Calculated properties

compound, space group, system, functional, remark, result
InMnF3, "Ama2, No. 40", "(100) slab, t_film = 8.1 Å", TASK, not the ground state, highest spin magnetic moment among all atomic sites 4.656 μB
SrAgCrTe3, "P2_1/m, No. 11", "(001) slab, t_film = 9.4 Å", PBEsol+SOC, -, highest spin magnetic moment among all atomic sites 3.314 μB; maximum magnitude of the site-projected orbital moment 0.038 μB
K2Pd2CoS4, "Fmmm, No. 69", "(110) slab, t_film = 7.9 Å", hybrid DFT (HSE06), -, highest spin magnetic moment among all atomic sites 1.966 μB
Rb2TiF5, "Immm, No. 71", "(100) slab, t_film = 10.0 Å", hybrid DFT (HSE06), -, highest spin magnetic moment among all atomic sites 0.781 μB
LaCu2F8, "I422, No. 97", -, HISS, -, highest spin magnetic moment among all atomic sites 0.829 μB
VSnO4, Cmmm, -, r2SCAN+rVV10, -, highest spin magnetic moment among all atomic sites 0.879 μB
RbCaVI4Cl2, "C2, No. 5", -, DFT (r2SCAN), -, highest spin magnetic moment among all atomic sites 1.947 μB; alloy formation enthalpy from the P312 parent compounds RbCaVCl6 and RbCaVI6 -24.71 meV per atom
RbGdTe4, P4/nbm, "(100) surface, 10.1 Å film", DFT (r2SCAN), -, highest spin magnetic moment among all atomic sites 6.806 μB